Relaxed structures from a DFT study of F on O's site in amorphous InGaZnO4 (cooled at 270 K/ps)

They can include metastable forms and reference structures, such as a clean host or a free molecule. Learned potentials proposed many of the starting structures, and made any amorphous part.

A periodic cell (1 F, 24 Ga, 24 In, 95 O and 24 Zn atoms, charge -1), relaxed in r2SCAN:
168
Lattice="12.9055 0 0 0 12.9055 0 0 0 12.9055" pbc="T T T"
Zn 11.692 1.896 0.088
O 6.011 9.65 0.096
In 10.179 7.637 0.246
Zn 11.005 11.024 0.221
Ga 4.06 2.823 0.348
O 0.499 1.008 0.366
O 2.926 9.921 0.59
In 3.702 6.298 0.746
Zn 1.378 11.316 0.717
O 10.586 5.621 0.805
O 5.495 12.473 0.826
In 0.442 6.971 0.856
O 7.865 3.932 1.018
O 1.068 4.948 1.022
O 12.641 10.438 1
O 9.175 11.201 1.134
O 8.407 8.474 1.212
In 9.492 0.39 1.583
O 5.387 2.659 1.624
O 10.48 2.433 1.654
Zn 9.638 4.205 1.681
O 11.652 7.861 1.864
In 6.433 8.6 1.928
Ga 1.265 1.298 2.031
O 2.857 2.363 1.997
O 4.5 7.824 2.077
Ga 3.069 9.047 2.208
O 1.742 7.753 2.324
O 1.81 12.483 2.252
Ga 6.753 3.642 2.367
O 3.65 5.24 2.548
Zn 6.281 11.984 2.57
Zn 12.333 9.564 2.706
Zn 8.985 9.941 2.652
O 7.856 0.239 2.858
O 0.346 2.639 2.9
In 1.857 4.17 2.852
Zn 10.633 6.653 3.027
O 11.005 0.216 3.138
O 7.021 10.232 3.17
In 4.528 1.813 3.312
O 9.345 5.239 3.295
O 6.4 5.109 3.45
O 3.505 10.121 3.577
In 11.312 2.254 3.671
O 10.648 10.192 3.66
O 4.74 12.727 3.781
O 6.735 2.535 3.924
In 4.612 6.48 3.918
O 6.473 7.579 3.927
Ga 7.945 6.224 4.025
O 9.107 7.766 3.981
In 2.606 11.976 4.056
In 1.255 7.376 4.331
O 0.6 9.335 4.31
Ga 7.947 1.139 4.432
O 12.022 7 4.505
Ga 11.085 11.833 4.458
O 1.639 5.328 4.596
O 9.423 2.162 4.837
O 4.154 3.049 4.908
O 2.103 0.876 4.998
O 12.884 11.945 5.047
O 3.282 7.796 5.107
In 6.859 9.213 5.199
O 11.021 4.2 5.347
In 6.007 3.991 5.387
In 10.305 8.668 5.355
Ga 3.564 9.591 5.539
O 12.369 1.922 5.555
Zn 5.411 12.234 5.578
O 9.816 12.489 5.654
O 7.074 0.308 5.816
O 7.863 5.417 5.762
Ga 11.665 5.842 5.832
O 5.236 10.349 5.797
O 4.713 5.566 5.889
Ga 0.469 10.297 5.909
O 2.336 10.92 5.888
O 8.604 9.806 6.036
Ga 0.588 0.485 6.134
Zn 3.206 1.954 6.175
In 9.06 3.756 6.188
Zn 2.679 4.975 6.183
O 11.502 9.975 6.284
Zn 10.621 1.043 6.58
Ga 12.099 3.302 6.738
O 10.434 6.841 6.805
O 7.084 2.942 6.904
O 0.017 5.004 6.944
O 6.598 7.895 6.963
O 4.735 0.56 7.085
In 8.962 11.432 7.218
Zn 8.321 6.652 7.314
O 12.129 0.194 7.445
O 2.645 3.387 7.437
In 4.721 7.116 7.415
Ga 6.607 1.118 7.498
O 1.819 0.761 7.641
O 10.36 2.788 7.558
O 3.588 8.914 7.686
O 0.715 9.675 7.718
O 2.865 6.242 7.803
Zn 11.547 9.696 8.163
Ga 3.433 0.107 8.31
Zn 1.812 8.035 8.277
O 7.585 12.599 8.326
O 12.855 2.946 8.478
O 8.245 5.084 8.588
Zn 11.153 6.824 8.618
O 8.712 8.098 8.591
Ga 1.702 2.331 8.777
Ga 0.322 4.999 8.844
O 10.266 11.071 8.761
Zn 6.811 3.79 8.859
Zn 3.276 4.737 8.885
O 0.42 6.832 8.925
Ga 6.989 8.579 8.852
O 6.139 10.306 8.865
Ga 4.328 9.886 9.072
O 3.22 11.388 9.056
O 6.343 1.893 9.208
In 11.793 12.409 9.337
O 11.455 5.054 9.543
O 5.508 7.576 9.457
In 1.177 10.914 9.481
O 3.311 1.511 9.559
O 11.312 8.469 9.569
In 10.988 2.911 9.668
O 4.859 4.131 9.664
Ga 6.895 11.751 9.825
O 1.678 4.208 9.935
O 10.541 0.969 10.041
Ga 4.842 2.297 10.178
F 0.799 1.196 10.335
Zn 9.521 8.527 10.338
O 1.556 9.045 10.278
Ga 8.574 5.272 10.396
Zn 12.904 7.925 10.547
O 7.438 8.831 10.854
O 4.284 9.524 10.942
O 7.063 4.432 11.024
O 5.574 12.384 10.986
O 9.584 3.752 11.065
O 8.214 11.627 11.076
O 9.504 6.61 11.21
Zn 5.325 5.183 11.319
Zn 9.354 0.245 11.355
Ga 5.734 8.327 11.386
O 12.334 3.377 11.781
In 11.155 5.138 11.766
Zn 2.625 8.782 11.832
Ga 1.728 0.779 11.911
O 5.293 2.103 11.95
O 12.195 6.993 12.036
O 2.405 12.023 12.016
O 2.62 2.321 12.138
In 1.49 4.081 12.059
O 10.128 9.442 12.07
Zn 7.935 3.112 12.191
O 5.306 6.828 12.322
Ga 6.282 0.567 12.389
In 4.42 11.153 12.442
O 8.003 1.19 12.54
O 3.785 4.524 12.524
O 2.171 7.075 12.494
In 8.114 10.099 12.517
O 10.732 0.124 12.771

A periodic cell (1 F, 24 Ga, 24 In, 95 O and 24 Zn atoms, charge -1), relaxed in HSE06:
168
Lattice="12.9055 0 0 0 12.9055 0 0 0 12.9055" pbc="T T T"
Zn 11.688 1.897 0.102
O 6.026 9.651 0.096
In 10.169 7.619 0.248
Zn 11.008 11.008 0.228
Ga 4.061 2.839 0.347
O 0.503 1.022 0.378
O 2.933 9.933 0.585
In 3.721 6.301 0.734
Zn 1.387 11.332 0.74
O 10.566 5.614 0.773
In 0.451 6.97 0.844
O 5.507 12.464 0.815
O 7.865 3.912 1.02
O 1.072 4.954 1.01
O 12.647 10.449 1.015
O 9.173 11.192 1.133
O 8.405 8.464 1.216
In 9.52 0.364 1.617
O 5.372 2.673 1.634
O 10.48 2.422 1.686
Zn 9.636 4.205 1.677
O 11.653 7.843 1.844
In 6.437 8.607 1.922
Ga 1.267 1.322 2.037
O 2.856 2.382 2.019
O 4.509 7.833 2.069
Ga 3.068 9.037 2.183
O 1.725 7.769 2.318
O 1.795 12.51 2.274
Ga 6.75 3.646 2.364
O 3.641 5.27 2.539
Zn 8.981 9.935 2.649
Zn 6.291 11.992 2.564
Zn 12.327 9.545 2.707
In 1.854 4.188 2.837
O 7.87 0.246 2.862
O 0.344 2.657 2.905
Zn 10.641 6.66 3.042
O 11.005 0.207 3.171
O 7.017 10.226 3.168
In 4.528 1.83 3.316
O 9.342 5.252 3.276
O 6.401 5.109 3.449
O 3.484 10.145 3.531
In 11.319 2.238 3.678
O 10.643 10.186 3.666
O 4.733 12.749 3.784
O 6.743 2.547 3.919
In 4.624 6.482 3.907
O 6.482 7.577 3.915
Ga 7.95 6.217 4.026
O 9.112 7.758 4.008
In 2.606 12.001 4.054
In 1.257 7.361 4.312
O 0.595 9.308 4.319
Ga 7.938 1.151 4.434
O 12.046 6.956 4.489
Ga 11.084 11.813 4.482
O 1.662 5.327 4.585
O 9.426 2.148 4.862
O 4.181 3.036 4.926
O 2.095 0.875 5.013
O 3.286 7.803 5.069
O 12.877 11.939 5.075
In 6.855 9.197 5.197
In 6.014 4 5.382
O 10.99 4.204 5.375
In 10.278 8.679 5.373
Ga 3.565 9.599 5.432
O 12.366 1.939 5.553
Zn 5.407 12.23 5.58
O 9.818 12.468 5.673
O 7.063 0.319 5.813
O 7.87 5.4 5.755
Ga 11.652 5.84 5.832
O 5.23 10.332 5.756
O 4.731 5.582 5.874
Ga 0.475 10.284 5.901
O 2.345 10.903 5.852
O 8.581 9.811 6.043
Ga 0.579 0.494 6.138
Zn 3.209 1.949 6.183
In 9.051 3.742 6.205
Zn 2.709 4.978 6.174
O 11.507 9.952 6.274
Zn 10.614 1.05 6.56
Ga 12.082 3.306 6.748
O 10.441 6.861 6.796
O 7.073 2.943 6.897
O 12.899 5.003 6.951
O 6.586 7.89 6.96
O 4.728 0.547 7.096
In 8.947 11.43 7.221
Zn 8.313 6.644 7.315
O 12.126 0.238 7.448
O 2.636 3.385 7.436
In 4.719 7.129 7.424
Ga 6.595 1.115 7.497
O 1.819 0.76 7.646
O 10.353 2.786 7.571
O 3.585 8.896 7.739
O 0.717 9.682 7.709
O 2.886 6.229 7.794
Zn 11.545 9.709 8.159
Ga 3.428 0.113 8.325
Zn 1.818 8.037 8.287
O 7.565 12.582 8.318
O 12.854 2.952 8.485
O 8.252 5.073 8.58
Zn 11.166 6.82 8.608
O 8.697 8.094 8.588
O 10.275 11.097 8.734
Ga 1.697 2.329 8.767
Ga 0.319 4.998 8.844
Zn 6.806 3.79 8.857
Zn 3.265 4.723 8.887
O 0.427 6.829 8.923
Ga 6.981 8.568 8.856
O 6.133 10.293 8.876
Ga 4.32 9.898 9.086
O 3.209 11.394 9.063
O 6.335 1.892 9.2
In 11.795 12.424 9.316
O 11.459 5.049 9.543
O 5.529 7.545 9.466
In 1.166 10.913 9.454
O 3.312 1.528 9.554
O 11.304 8.468 9.554
In 10.989 2.908 9.665
O 4.86 4.133 9.662
Ga 6.902 11.734 9.83
O 1.669 4.22 9.945
O 10.578 0.972 10.075
Ga 4.843 2.307 10.175
F 0.817 1.194 10.347
Zn 9.517 8.506 10.337
O 1.53 9.07 10.293
Ga 8.585 5.261 10.383
Zn 12.889 7.928 10.539
O 7.439 8.831 10.858
O 4.293 9.521 10.949
O 9.595 3.751 11.049
O 7.073 4.431 11.009
O 5.583 12.365 10.988
O 8.226 11.608 11.069
O 9.505 6.599 11.199
Zn 5.339 5.191 11.313
Zn 9.355 0.241 11.368
Ga 5.74 8.327 11.385
O 12.332 3.389 11.797
In 11.157 5.14 11.754
Zn 2.62 8.8 11.828
Ga 1.731 0.788 11.928
O 5.268 2.09 11.947
O 12.211 6.974 12.031
In 1.475 4.074 12.059
O 10.124 9.418 12.084
O 2.429 12.05 12.055
O 2.607 2.336 12.166
Zn 7.94 3.114 12.184
O 5.318 6.832 12.324
Ga 6.274 0.565 12.376
In 4.429 11.151 12.448
O 7.984 1.193 12.497
O 3.794 4.531 12.522
O 2.19 7.099 12.518
In 8.121 10.091 12.514
O 10.721 0.124 12.799

A periodic cell (24 Ga, 24 In, 96 O and 24 Zn atoms), relaxed in r2SCAN:
168
Lattice="12.9055 0 0 0 12.9055 0 0 0 12.9055" pbc="T T T"
Zn 11.683 1.948 0.068
Zn 10.99 11.086 0.103
O 6.043 9.642 0.161
In 10.185 7.654 0.27
O 0.459 0.965 0.353
Ga 4 2.783 0.368
O 2.917 9.914 0.596
Zn 1.363 11.317 0.729
O 10.691 5.652 0.791
In 3.66 6.284 0.8
In 0.404 6.952 0.838
O 12.608 10.47 0.896
O 5.489 12.473 0.89
O 7.895 3.946 1.077
O 1.053 4.948 1.055
O 9.213 11.213 1.178
O 8.441 8.481 1.288
In 9.461 0.456 1.501
O 10.48 2.503 1.61
O 5.392 2.649 1.623
Zn 9.673 4.303 1.679
O 11.649 7.892 1.877
Ga 1.274 1.267 1.991
O 2.869 2.326 1.97
In 6.466 8.598 1.997
O 4.532 7.812 2.091
Ga 3.079 9.023 2.216
O 1.871 12.461 2.215
O 1.83 7.642 2.265
Ga 6.751 3.623 2.39
O 3.672 5.193 2.578
Zn 12.277 9.624 2.583
Zn 6.338 11.974 2.601
Zn 9.035 9.941 2.703
O 7.901 0.226 2.864
O 0.374 2.614 2.87
In 1.861 4.148 2.859
O 11.037 0.296 2.988
Zn 10.634 6.804 3.133
O 7.071 10.232 3.234
In 4.544 1.801 3.315
O 9.38 5.367 3.282
O 6.433 5.082 3.498
In 11.329 2.327 3.619
O 3.554 10.083 3.597
O 10.698 10.199 3.784
O 4.808 12.713 3.812
O 6.718 2.48 3.944
In 4.641 6.445 3.921
O 6.499 7.567 3.961
O 0.671 9.356 4.016
In 2.727 11.945 4.002
Ga 7.973 6.258 4.081
O 9.128 7.856 4.172
In 1.276 7.352 4.271
Ga 11.039 11.958 4.293
Ga 7.99 1.128 4.434
O 1.617 5.298 4.606
O 12.071 7.083 4.569
O 9.438 2.221 4.734
O 2.138 0.822 4.881
O 4.146 3.018 4.925
O 12.805 11.969 4.944
O 3.274 7.76 5.089
In 6.957 9.195 5.235
O 11.09 4.22 5.309
In 6.016 3.954 5.402
O 12.427 1.948 5.509
In 10.415 8.746 5.55
Ga 3.574 9.538 5.585
Ga 0.451 10.31 5.554
Zn 5.5 12.192 5.591
O 9.871 12.578 5.57
O 7.886 5.396 5.788
Ga 11.702 5.86 5.84
O 5.254 10.307 5.813
O 7.214 0.22 5.865
O 4.711 5.525 5.881
O 2.225 10.795 5.885
Ga 0.635 0.466 6.021
In 9.113 3.751 6.131
O 8.683 9.872 6.122
Zn 3.177 1.925 6.167
Zn 2.637 4.906 6.206
Zn 10.733 1.045 6.563
O 12.081 9.521 6.609
Ga 12.172 3.312 6.733
O 10.419 6.831 6.785
O 7.129 2.917 6.891
O 4.809 0.559 7.022
O 0.04 5.024 6.972
O 6.613 7.885 6.963
In 8.768 11.668 7.099
Zn 8.324 6.608 7.342
In 4.733 7.078 7.349
O 12.268 0.229 7.397
O 1.951 0.632 7.476
Ga 6.602 1.17 7.527
O 10.41 2.805 7.504
O 2.521 3.291 7.454
O 3.509 8.878 7.635
O 2.939 6.143 7.847
Ga 3.55 0.059 8.258
Zn 11.479 10.011 8.42
O 7.508 12.687 8.41
O 12.86 2.954 8.521
Zn 2.034 7.817 8.497
O 10.192 11.408 8.536
Zn 11.159 6.933 8.56
O 8.689 8.034 8.63
O 8.165 5.11 8.67
Ga 1.544 1.985 8.757
O 0.376 6.972 8.836
Ga 7.006 8.619 8.846
O 6.183 10.34 8.835
Zn 6.784 3.8 8.931
Zn 3.188 4.536 8.892
Ga 0.324 5.101 8.867
O 3.394 11.334 9.014
Ga 4.418 9.713 9.076
O 6.292 1.941 9.228
In 11.732 12.723 9.316
O 5.354 7.827 9.382
O 3.319 1.443 9.502
O 11.443 5.151 9.518
In 10.949 3.045 9.649
O 11.224 8.519 9.561
O 4.813 4.12 9.716
O 12.603 10.951 9.825
Ga 6.87 11.754 9.869
O 10.368 1.149 10.007
O 1.622 4.505 10.035
O 0.791 0.742 10.102
In 1.651 11.142 10.123
Ga 4.781 2.284 10.204
O 1.702 9.013 10.194
Zn 9.476 8.478 10.389
Ga 8.512 5.314 10.473
Zn 12.862 8.127 10.499
O 7.409 8.836 10.871
O 4.291 9.574 11.011
O 9.571 3.834 11.099
O 7.019 4.447 11.111
O 8.213 11.625 11.096
O 5.571 12.366 11.064
Zn 9.284 0.295 11.313
O 9.455 6.64 11.289
Zn 5.253 5.141 11.378
Ga 5.737 8.371 11.473
O 12.328 3.403 11.747
In 11.184 5.206 11.734
Ga 1.556 0.844 11.777
Zn 2.704 8.651 11.823
O 2.344 12.026 11.946
O 5.218 2.069 11.975
O 12.204 7.098 11.989
O 2.547 2.326 12.084
In 1.488 4.151 12.068
O 10.098 9.452 12.082
Zn 7.958 3.145 12.244
O 5.209 6.845 12.282
Ga 6.251 0.589 12.445
O 2.15 7.006 12.482
In 4.455 11.135 12.525
O 7.976 1.21 12.588
O 3.759 4.502 12.589
In 8.13 10.121 12.564
O 10.7 0.167 12.688
